Calculated properties

cubic Ge2ClF3 (210) surface (space group P213, cubic) / r2SCAN (remark: perhaps lowered by a distortion) / surface energy 0.12 J/m²
Tb2Er2Fe2NiCuC4 (space group P-4m2), (201) surface / r2SCAN / surface energy 1.82 J/m²
monoclinic NaLi3Hg2O4 (100) surface (space group Pm, monoclinic) / r2SCAN / surface energy 0.40 J/m²
rhombohedral Ta2Co3Ni (11-23) surface (space group R-3m, rhombohedral) / r2SCAN / surface energy 2.81 J/m²
orthorhombic KBiRe2O6 (210) surface (space group Pmn21, orthorhombic) / r2SCAN+rVV10 / surface energy 1.08 J/m²
monoclinic Ca5Nb3O12 (10-2) surface (space group P21/c, monoclinic) / r2SCAN / surface energy 1.06 J/m²
tetragonal Mn8Cu3Ga5 (001) surface (space group P4/mmm, tetragonal) / r2SCAN / surface energy 1.68 J/m²
NiPd6Sb (space group Fm-3m), (111) surface / r2SCAN / surface energy 1.30 J/m²
orthorhombic BiTaCl8 (101) surface (space group Pnma, orthorhombic) / r2SCAN+rVV10 / surface energy 0.09 J/m²
tetragonal Mg2BiI (101) surface (space group I-42d, tetragonal) / r2SCAN+rVV10 (remark: may be polar) / surface energy 0.43 J/m²
2H-AlN (11-20) surface / r2SCAN / surface energy 2.51 J/m²
BiNbReO6 (space group Pc), (012) surface / r2SCAN / surface energy 0.78 J/m²
monoclinic FeSi (31-2) surface (space group C2/m, monoclinic) / r2SCAN / surface energy 1.91 J/m²
SrCaVWO6 (space group P-1), (103) surface / r2SCAN / surface energy 1.49 J/m²
cubic Fe3Zn (311) surface (space group Fm-3m, cubic) / r2SCAN / surface energy 2.13 J/m²
rhombohedral Ba2Ni17 (10-11) surface (space group R-3m, rhombohedral) / r2SCAN / surface energy 1.19 J/m²
monoclinic Ag2TaSbO6 (110) surface (space group C2/m, monoclinic) / r2SCAN / surface energy 0.79 J/m²
Be3Zr2O7 (space group P-421m), (101) surface / r2SCAN / surface energy 1.31 J/m²
rhombohedral SiI2 (40-41) surface (space group R-3, rhombohedral) / r2SCAN / surface energy 0.02 J/m²
orthorhombic MnFe (210) surface (space group Pnma, orthorhombic), spin-unpolarized / PBEsol / surface energy 3.70 J/m²
hexagonal TcMnOs6 (20-21) surface (space group P-6m2, hexagonal) / r2SCAN / surface energy 3.36 J/m²
tetragonal Ba2Fe3PdGe4 (113) surface (space group P42/mcm, tetragonal) / r2SCAN (remark: perhaps lowered by a distortion) / surface energy 0.79 J/m²
Cs2FeVSe4 (space group P4222), (102) surface / r2SCAN+rVV10 (remark: may be polar) / surface energy 0.46 J/m²
orthorhombic Zr2Rh3Si4 (101) surface (space group Cmce, orthorhombic) / r2SCAN / surface energy 1.69 J/m²